Calculated properties

| compound | symmetry | system | functional | result |
|---|---|---|---|---|
| RuCoSi2 | P21 | +3.6% shear strain between [010] and [100] | PBEsol | electronic DOS in a window of about ±0.2 eV centered on the Fermi energy 0.636 states/eV per atom; spin polarization around the Fermi energy -10.56 %; maximum spin magnetic moment on a single atom 0.508 μB; strain energy 5.667 meV/atom; stress in shear 4.121 GPa |
| tetragonal InNbO$_4$ (indium niobium oxide) | P$\bar{4}$m2, #115 | - | PBEsol | m$_h$* (harmonic average over directions) 1.640 mₑ |
| trigonal In$_2$GaN$_3$ (indium gallium nitride) | P3m1, #156 | - | PET-MAD-S 1.6 (machine-learned potential) | C44 54.21 GPa |
| hexagonal-diamond Ge | P63/mmc | +1% uniaxial strain along [11-20] | revPBE | strain energy 0.694 meV/atom; σ$_{uniaxial}$ (tensile > 0) 0.972 GPa |